We ran DFT (PBE) on a (11-20) slab of ordered Sn0.25Si0.75 (R3m) (6.1 Å thick hydrogen-passivated film) and found that its E_vac − E_VBM is 4.85 eV.
We ran SCAN on an ultrathin sheet of WSSe (R3m) (1-layer) (remark: doubtful) and found that its E_vac − E_VBM is 5.23 eV.
When a sheet of Ga2SeS (P-3m1) (1 layer) is calculated with HSE06@PBE (remark: doubtful), the E_vac − E_VBM is 6.43 eV.
When the (100) surface of KLaHf2O6 (Imm2) (11.7 Å film) is calculated with DFT (r2SCAN), the E_vac − E_VBM is 6.16 eV.
We ran PBE+D3(BJ) on an ultrathin sheet of ordered In0.75Ga0.25Se (Cm) (1-layer) (remark: doubtful) and found that its E_vac − E_VBM is 5.89 eV.
When the (0001) surface of A-type Lu2O3 (P-3m1) (11.4 Å film) is calculated with vdW-DF-C09, the E_vac − E_VBM is 6.49 eV.
We ran hybrid DFT (HSE06) on a (110) slab of ordered CsGaBr1.5Cl1.5 (Fmm2) (thickness t = 11.3 Å) and found that its E_vac − E_VBM is 6.04 eV.
When an ultrathin sheet of GeSb2Te4 (R3m) (1-layer) is calculated with vdW-DF-C09 (remark: doubtful), the E_vac − E_VBM is 4.67 eV.
When a (11-20) slab of ilmenite-type TaLiO3 (thickness t = 5.3 Å) is calculated with DFT (PBE), the E_vac − E_VBM is 7.00 eV.
When the (010) surface of AlTaO4 (Pbcn) (5.6 Å film) is calculated with DFT (PBEsol), the E_vac − E_VBM is 7.54 eV.
We ran DFT (PBEsol) on a (100) slab of ordered Sn0.5Ge0.5 (Pmma) (10.8 Å thick hydrogen-passivated film) and found that its E_vac − E_VBM is 4.36 eV.
We ran DFT (PBE) on a (0001) slab of α-Al2O3 (R-3c) (thickness t = 4.4 Å) and found that its E_vac − E_VBM is 5.54 eV.
We ran DFT (PBEsol) on a (11-20) slab of ordered In0.5Ga0.5P (P3m1) (thickness t = 10.0 Å) and found that its E_vac − E_VBM is 5.31 eV.
We ran hybrid DFT (HSE06) on an ultrathin sheet of BP (P63/mmc) (2-layer stack) (remark: doubtful: the k-points may have missed a band edge, or a crossing of bands) and found that its E_vac − E_VBM is 5.52 eV.
We ran DFT (PBEsol) on a (100) slab of ordered Ge0.5Si0.5O2 (Pmn21) (thickness t = 4.1 Å) and found that its E_vac − E_VBM is 7.20 eV.
When the (010) surface of LiCoF4 (P21/c) (4.8 Å film) is calculated with r2SCAN+rVV10 (remark: not the ground state), the E_vac − E_VBM is 8.25 eV.